Compound; Case; Functional; Remark; Infrared intensity (per cell, field normal to the surface) [km/mol]
a-SiO2 surface at a coverage of 4.1 OH/nm²; band of the antisymmetric Mo-Cl stretch of Cl bonded to Mo (one mode per cell) at the reacting site after the step O-H* + (O)2MoCl3* → (O)3MoCl2* + HCl (earlier: MoCl5 binds at O-H and loses Cl as HCl, then the grafted group loses Cl as HCl to another O-H), 1.5 nm² cell; rev-vdW-DF2; "not checked against measurements; one small patch, and a learned potential made the glass; the product may have lower forms; less sure, as it couples to atoms that were held"; 11
otherwise H-covered Si(110); "band of the twist of SiH2 bonded to Ge and Si (mixed with the rock of SiH3 bonded to Si; one mode per cell) at the reacting site after the step Si2H6(g) → Si2H5* + H* (at two bonded surface atoms (bare Si and bare Ge)), 1.3 nm² cell"; r2SCAN+rVV10; "not checked against measurements; the product may have lower forms"; 1.0
β-Si3N4(0001) surface terminated with 6.0 NH2 and 6.0 NH per nm²; band of the antisymmetric N-H stretch of weakly hydrogen-bonded NH2 bonded to Hf and Si (one mode per cell) at the reacting site after the step N-H* + HfBr4 → N-HfBr3* + HBr, 1.5 nm² cell; rev-vdW-DF2; "not checked against measurements; the product may have lower forms"; 22
a-InGaZnO4 surface at a coverage of 6.9 OH/nm²; "band of the skeletal bend at Si bonded to four O (mixed with the skeletal bend at O bonded to C and Si; the lower in wavenumber of 2 such; 5 modes per cell) at the reacting site after the step O-H* + Si(OEt)4 → O-Si(OEt)3* + EtOH, 1.2 nm² cell"; GGA-PBEsol; "not checked against measurements; one small patch, and a learned potential made the glass; the product may have lower forms; less sure, as it couples to atoms that were held"; 11